Calculations on the reaction [C11H19O2]* + Hf(NMe2)4 → NMe2* + [C11H19O2]Hf(NMe2)3* (Hf(NMe2)4 = tetrakis(dimethylamido)hafnium) at a full inhibitor layer of 2,2,6,6-tetramethyl-3,5-heptanedione (enol) (bound by Hthd → C11H19O2* + ½ H2; 1.3 per nm²) on clean Cu(111) (surface cell area 1.48 nm²) with r2SCAN+rVV10 (remark: an unconfirmed saddle) yield a Bader charge of the reacting Cu atom at the transition state of 0.23 e, a Bader charge of the reacting O atom at the transition state of -1.26 e, a Bader charge of the reacting Hf atom at the transition state of 2.54 e and a Bader charge of the reacting N atom at the transition state of -1.08 e.